Calculated properties

L12 NbZn3 (Pm-3m) was studied in PBEsol, where its incompressibility equals 140 GPa.